compound  symmetry  case  functional  remark  result  observed
ordered Ba₀.₅Ca₀.₅TiO₃  Pmm2  -  rSCAN  doubtful  electron effective mass 0.75 m₀  -
ordered W₀.₅Mo₀.₅S₀.₇₅Se₁.₂₅  P3m1  biaxially strained by -0.8% in the (0001) plane  PET-OMAD-S+D3(BJ) (machine-learned potential)  -  cell volume per atom 18 A^3/atom  -
α-LiAlO₂  R3̄m  -  GW (G0W0 from PBE)  -  calculated energy band gap 8.9 eV  -
ordered Al₀.₅Ga₀.₅P₀.₅As₀.₅  Pmc2₁  at 0.5 GPa  PBE+D3  -  cell volume per atom 22 A^3/atom  -
SnPtTe₄  P2/m  -  PBE+D3(BJ)  -  shortest bond length from Sn to its first coordination sphere 2.962 Å; d_max from Sn to its first coordination shell 2.990 Å  -
Al4Se3S  P3m1  -  PBE+D3(BJ)  -  electron effective mass 0.48 m₀  -
PbBrI  -  2D sheet  HSE06@PBE  doubtful  ionization potential 7.2 eV  -
Nb7NiSi8  Pm  -  MACE-MPA-0 (machine-learned potential)  -  cell volume per atom 15 A^3/atom  -
ordered Sr₀.₅Ca₀.₅TiO₃  Cmcm  biaxially strained by -2.25% in the (010) plane  GGA-PBEsol  -  lattice parameter along the a axis 7.517 Å; lattice parameter b 7.880 Å; c-axis length 7.544 Å; ρ_calc 4.748 g cm⁻³; average nearest-neighbor distance 2.043 Å; shortest bond length from Ti to its first coordination sphere 1.925 Å  -
ordered W₀.₇₅Mo₀.₂₅O₃  I4mm  -  r2SCAN meta-GGA  -  lattice parameter along the a axis 7.511 Å; c-axis length 7.964 Å; ρ_calc 6.206 g cm⁻³; average nearest-neighbor distance 1.820 Å; shortest bond length from W to its first coordination sphere 1.740 Å; d_max from W to its first coordination shell 1.903 Å  -
corundum-type Mn₂O₃  -  -  GGA-PBEsol  not the ground state  ρ_calc 5.594 g cm⁻³; average nearest-neighbor distance 1.944 Å; lattice parameter along the a axis 4.899 Å; c-axis length 13.53 Å; shortest interatomic distance involving Mn 1.944 Å  a = 5.04, c = 14.12 Å (corundum); Mn2O3 (phase not stated): density 4.89 g/cm³ (298 K)
O3-type NaCrS2  R-3m  -  GGA-PBEsol  -  lowest zone-center optical phonon frequency (negative if imaginary) 141.7 cm^-1  -
liberite (Li₂BeSiO₄)  -  [010] axis strained by +2.25%, remaining dimensions unchanged  optB88-vdW  -  energy relative to the unstrained structure 2.160 meV atom⁻¹; uniaxial stress (+ tensile, − compressive) 3.424 GPa  -
AgCuPdGe  F4̄3m  -  GGA-PBEsol  -  cell volume per atom 15 A^3/atom  -
L12 Ag3Au  Pm-3m  -  PBE+D3(BJ)  -  calculated energy band gap 0.0 eV  -
ordered WS₀.₅Se₀.₅Te  P3m1  at 0.5 GPa  rev-vdW-DF2  -  cell volume per atom 22 A^3/atom  -